First-principles data

rhodium (Rh) (Fm-3m), (11 -1 1) free surface, vicinal to (100), no surface reconstruction | PBEsol (remark: not checked against measurements) | surface energy: 2.92 J/m²
amorphous In-Ga-Zn oxide (In:Ga:Zn = 10:1:1), O atom (of a hydroxyl; neighbours In at 2.13 Å (which has 6 O), In at 2.25 Å (6 O), In at 2.34 Å (6 O); H at 1.008 Å; 1.01 Å from the defect) at interstitial H (charge +1; as a hydroxyl; nearest metals Zn at 2.2 Å, In at 2.6 Å, In at 2.7 Å, In at 2.8 Å and In at 2.9 Å), 1 eV broadening, energy scale calibrated to ZnO's measured peak | LAK with a full core hole on r2SCAN geometries (remark: not checked against measurements; a learned potential made the glass) | peak cross-section of the O K-edge absorption (1st of 2 peaks): 0.84 Mb | peak cross-section of the O K-edge absorption (2nd of 2 peaks): 1.13 Mb
GaF3(01-12), fivefold site, top Ga atom (originally bonded to 5 F) carrying 3 NMe2 (the surface has 3 F fewer), periodic surface cell, 2.01 nm² in area | r2SCAN+rVV10 (remark: a state may be metastable) | Bader charge of the Ga atom: 1.80 e | total Bader charge of the ligands: -1.15 e | outward displacement of the Ga atom: 2.50 Å | number of the Ga atom's remaining bonds to the surface: 0.0
SiH3 adlayer on the Si-terminated IrSi(011) surface (axes b < a < c), slab area 1.57 × 10⁻¹⁴ cm² per cell | rev-vdW-DF2 (remark: not checked against measurements; at best metastable in rev-vdW-DF2; lies above a mixture of thinner and denser layers in rev-vdW-DF2) | mean formation energy per adsorbate (8.3 per nm², against SiH4(g) and H2(g)): -0.74 eV
aqueous conversion of [Fe(C4H5O4)(OH)(H2O)4]⁺ (octahedral, sextet, ligand bound by 1 carboxyl O, protonated at carboxyl O) to [Fe(C4H4O4)(H2O)4]⁺ (octahedral, sextet, ligand bound by 2 carboxyl O), balanced by liquid water; ligand, in any protonation state: succinate | PBE0-D3(BJ)/SMD//B3LYP-D4 with no outer waters (remark: not checked against measurements) | standard Gibbs energy change at 25 °C: 11.5 kJ/mol
Sc-substituted SrTiO3 perovskite (2 Sc replacing Ti, 1 O vacancy, 8-f.u. cell), most stable configuration found, stress-free, Pm symmetry, pseudocubic setting (a ≤ b ≤ c) | LDA (remark: not checked against measurements; its symmetry isn't settled; omits the quantum motion that keeps real SrTiO3 non-polar; includes local shifts around the defects) | mean polar displacement of Ti along a: 0.036 Å | mean polar displacement of Ti along b: 0.000 Å | mean polar displacement of Ti along c: 0.030 Å
amorphous In-Ga oxide (In:Ga = 3:1), 11 non-hydroxyl O atoms (those within 4 Å of the defect) at interstitial H (charge +1; as a hydroxyl; nearest metals Ga at 2.4 Å, In at 2.5 Å, Ga at 2.5 Å, In at 2.6 Å and In at 3.3 Å) | r²SCAN (remark: not checked against measurements; a learned potential made the glass; without the cell's charged background, about 0.2 eV higher per unit of positive charge) | mean initial-state O 1s binding-energy shift (relative to the same atoms without the defect): 0.09 eV
the aqueous oxidation of the Si-Si bond of SiH(OSiH3)(SiH3)-SiH3 (a cluster model of silicon's native oxide) by H2O2, 3 further explicit waters, etchant at 1 mol/L, multistep oxidation | ωB97M-V/SMD//B3LYP-D4 (remark: this method missed its lab check) | Gibbs energy barrier at 25 °C (largest rise from the reactants or any minimum reached first): 93.6 kJ/mol | log10 of the Eyring rate per bond in s⁻¹ (25 °C, 1 mol/L of etchant): -3.6 | log10 of the second-order Eyring rate constant per bond in L mol⁻¹ s⁻¹ (25 °C, dilute limit): -3.6
gaseous InMe3(PH3)⁺, doublet, cation of: trimethyl(phosphine)indium | ωB97X-D3(BJ) | shortest In-C distance (center to ligand): 2.109 Å | longest In-C distance (center to ligand): 2.606 Å | In-P distance: 2.733 Å | smallest C-In-C angle: 96 degrees | largest C-In-C angle: 153 degrees | smallest C-In-P angle: 92 degrees
InGaZnO4 (amorphous), In atom (bonded to 6 O; to 5 O without the defect; 2.65 Å from the defect) at interstitial H (charge +1; as a hydroxyl; nearest metals In at 2.6 Å, In at 2.7 Å, Ga at 3.0 Å, Ga at 3.0 Å and Zn at 3.4 Å) | r²SCAN (remark: such values missed their lab check, which had only other elements; a learned potential made the glass) | quadrupole coupling C_Q of ¹¹⁵In: 339 MHz | field-gradient asymmetry η: 0.86
interstitial hydrogen in amorphous gallium zinc oxide (Ga:Zn = 1:1), structure 3, 162 atoms per cell, EF = EC, μ = ½E(H2) | HSE06 (remark: a learned potential made the glass; the activation energy is too high, to judge by measurements; the highest saddle's energy is only estimated) | lowest formation energy plus long-range migration barrier (charge +1): 0.89 eV
reaction Rh(C2H4)(Cp)* → Rh(C2H4)* + (Cp)* on Si-terminated MnP-type RhSi(011) (axes b < a < c) | RPBE//rev-vdW-DF2 (remark: the barrier may be far too high, as the path may not begin at the reactant's lowest pose; DFT didn't follow the whole path) | activation barrier from the adsorbed reactant: 0.64 eV
alpha-Al2O3 (R-3c), interstitial Cu, charge 0, spin 1/2, about C1 symmetry, nucleus: O with 4 Al at 1.80 to 2.21 Å and 1 Cu at 2.22 Å, 2.21 Å from the atom with the most spin | HSE06 (remark: this charge is never the stable one) | net p spin on the atom (in its PAW sphere): 0.070 electrons
previously adsorbate-free (110) face of InP loaded with 4.1 HF per square nanometer, removal of one surface atom as PF3(g), periodic surface cell, 1.47 nm² in area | rev-vdW-DF2//r2SCAN+rVV10 (remark: not checked against measurements; a rebuilt layer, which a real surface needn't reach; an upper bound) | removal energy (at the easiest site found, with any ligands taken from the surface): 1.79 eV
amorphous multicomponent oxide with In, Ga and Zn cations in a mole ratio of 1:3:2, O atom (bonded to 3 Ga; 2.71 Å from the defect) at an O vacancy holding two H (charge +2; as one H on metal and a hydroxyl; the missing O was bonded to 2 Ga and 1 Zn; nearest metals Ga at 1.9 Å, Ga at 2.0 Å, Zn at 2.9 Å, Ga at 3.3 Å and Ga at 3.3 Å) | r²SCAN (remark: not checked against measurements; a learned potential made the glass; without the cell's charged background, about 0.2 eV higher per unit of positive charge; with the core hole its sign may differ) | initial-state O 1s binding-energy shift (relative to its element's mean in the defect-free film): 0.70 eV | initial-state O 1s binding-energy shift (relative to the same atom without the defect): 0.24 eV
rutile tin dioxide, vacancy–N defect pair (VO–NO), charge +2, spin 1/2, about C2v symmetry, nucleus: Sn with 4 O at 1.96 to 2.04 Å and 1 N at 2.07 Å, 2.07 Å from the atom with the most spin, mean of 2 alike | HSE06 (remark: the isotropic part lacks core polarization) | principal ¹¹⁹Sn hyperfine value (smallest in size): 430 MHz | principal ¹¹⁹Sn hyperfine value (middle in size): 430 MHz | principal ¹¹⁹Sn hyperfine value (largest in size): 462 MHz
substitutional Al on the Hf site paired with one oxygen vacancy at the head-to-tail 90° (011) domain wall in Pca2₁ Hf0.5Zr0.5O2, a twin that exchanges b and c, by the operation (a,c,b), cations ordered in planes that alternate along a, charge +1, defect at (0, 0, 0) and (0.25, -0.25, -0.25) of the non-polar parent's cell, 3-fold O site, one defect per 75 Å² of wall, wall moving with oxygen staying in its cation tetrahedron | PBEsol on r2SCAN+rVV10 geometries (remark: not checked against measurements; the periodic cell distorts the wall's potential step; the wall slides freely from some places; only estimated from the clean wall's barrier; uncorrected for its images' field, which can attract the wall) | highest overall climb for the wall to pass the defect (easier direction): 0.768 eV | highest overall climb for the wall to pass the defect (harder direction): 0.768 eV
gaseous HfMe(OMe), name: methoxo(methyl)hafnium | ωB97M-V without VV10//ωB97X-D3(BJ) | dipole moment: 1.31 D
elementary step cyclo[CH(O)CHCHCHCH]* + O* -> cyclo[CCHCH(O)CHCH]* + OH* on the W(110) surface | optB88-vdW//rev-vdW-DF2 (remark: the same calculation in rev-vdW-DF2 missed its lab check) | activation barrier from the separately adsorbed reactants: 1.67 eV
*CH2CC → *CHCC + *H on the Al/Co-terminated CoAl(110) facet | harmonic transition-state theory on r2SCAN+rVV10//rev-vdW-DF2 (remark: the same calculation in rev-vdW-DF2 missed its lab check on barriers; the slab's lower magnetic state isn't used) | log10 of the forward rate constant in s⁻¹ (200 °C): 5.3 | log10 of the forward rate constant in s⁻¹ (300 °C): 6.5 | log10 of the forward rate constant in s⁻¹ (400 °C): 7.3 | log10 of the backward rate constant in s⁻¹ (300 °C, per site at unit coverages): 5.1
one zinc atom on free-standing graphene with a six-atom hole (one ring) whose 6 rim atoms are replaced by oxygen, adsorption configuration, supercell of 66 atoms excluding the adatom | r2SCAN+rVV10 | work function (on the atom's side): 4.20 eV
diamond-cubic germanium, Cu substitutional (CuGe), experimental lattice constants, q = -3 | r²SCAN (remark: such values missed their lab check; one k-point can split like atoms by about 0.3 eV) | initial-state Ge 2p binding-energy shift from the perfect crystal (mean over 3 atoms 2.3 Å from the defect's centre, the lower in value of 2 sorts there): -1.37 eV | initial-state Ge 2p binding-energy shift from the perfect crystal (one atom 2.3 Å from the defect's centre, the higher in value of 2 sorts there): -1.30 eV | initial-state Ge 2p binding-energy shift from the perfect crystal (mean over 3 atoms 3.9 Å from the defect's centre): -0.71 eV | initial-state Ge 2p binding-energy shift from the perfect crystal (mean over 9 atoms 4.0 Å from the defect's centre): -0.72 eV
monoclinic zirconia, Al atom occupying a Zr lattice site (AlZr), charge 0, spin 1/2, about C1 symmetry, nucleus: Zr with 7 O at 2.05 to 2.32 Å, 2.32 Å from the atom with the most spin | DD-PBE0 on HSE06 geometries (remark: a lower, rearranged state exists; the isotropic part is numerically unsure by about 3 MHz; the isotropic part lacks core polarization) | isotropic ⁹¹Zr hyperfine coupling a: 8.17 MHz
o-hafnium oxide (Pca2_1), vacancy–Mg defect pair (VO–MgHf), charge-state-specific ground-state geometry | DD-r2SCAN (remark: not checked against measurements) | transition level above valence band (0/-1): 4.88 eV | pressure coefficient of the transition level's height above the valence band (0/-1): 1 meV/GPa | pressure coefficient of the transition level's depth below the conduction band (0/-1): 10 meV/GPa
planar-constrained hexagonal h-AlN with 33.3% of the cations replaced by In, on a wurtzite-phase (0001) template at -3% epitaxial strain, single quasirandom Al32In16N48 supercell | r2SCAN+rVV10 (remark: not checked against measurements) | energy relative to the wurtzite film: 689.5 meV per formula unit
amorphous multicomponent oxide with In, Ga and Zn cations in a mole ratio of 1:3:6, Zn atom (bonded to 5 O; 3.84 Å from the defect) at an O vacancy (charge 0; the missing O was bonded to 4 Zn; nearest metals Zn at 1.6 Å, Zn at 1.7 Å, Zn at 1.8 Å, Zn at 1.9 Å and Zn at 2.7 Å) | HSE06 on r2SCAN geometries (remark: such values missed their lab check; a learned potential made the glass) | quadrupole coupling C_Q of ⁶⁷Zn: -23.6 MHz
Ir(CH2CHCH2)3* + O* -> Ir(CH2CHCH2)2(CH2CHCH)* + OH* on Ir (211) | RPBE//rev-vdW-DF2 (remark: this method puts whole depositions too far uphill) | reaction energy (each species adsorbed separately): -0.36 eV
single F-for-O substitution in an amorphous oxide with cation composition In:Ga:Zn = 4:2:3, O site coordinated by one Ga (1.88 Å), two Zn (2.05, 2.06 Å) and one In (2.41 Å) in the pristine host | HSE06 (remark: a learned potential made the glass; not checked against measurements; one site in one model) | reaction energy of filling the O vacancy (negative if favourable) (from ½F2, charge 0 when empty and +1 when filled, Fermi level at the conduction band minimum): -4.38 eV | reaction energy of filling the O vacancy (negative if favourable) (from ½F2, charge +2 when empty and +1 when filled, Fermi level at the conduction band minimum): -4.82 eV
gas-phase reaction [Ga(SH)3]2 → 2 Ga(SH)3 | PBE0-D3(BJ) (remark: not checked against measurements) | dissociation enthalpy at 298 K: 100.2 kJ/mol | reaction entropy at 298 K and 1 bar: 170 J/(mol K)
gas-phase DEA reaction WSF2 + e⁻ → WSF⁻ + F | PBE0-D3(BJ)//ωB97X-D3(BJ) (remark: not checked against measurements; a ground state's spin is unsure) | thermochemical threshold energy at 0 K: 4.06 eV
bare (110)-oriented molybdenum surface, C atom (bonded to 2 H, C and Ru, and to Mo of the surface) of intact adsorbed RuCpEt(CO)2, at a coverage of 0.89/nm² | PBEsol ΔSCF on r2SCAN+rVV10 geometries (remark: its lab check passed, but had no case like this) | core-level C 1s binding energy (from the Fermi level, calibrated to one measured line): 284.17 eV
reaction [Co(H2O)6]²⁺ + C4H4O6²⁻ ⇌ [Co(C4H4O6)(H2O)3] + 3 H2O in aqueous solution, ligand, in any protonation state: L-tartrate | ωB97M-V/SMD//B3LYP-D4 with 12 explicit outer waters (remark: this method missed its lab check; the method's mean absolute error on like measurements is 1.8 log units) | log10 of the binding constant at 25 °C: 5.5 | standard Gibbs energy of reaction at 25 °C: -31.2 kJ/mol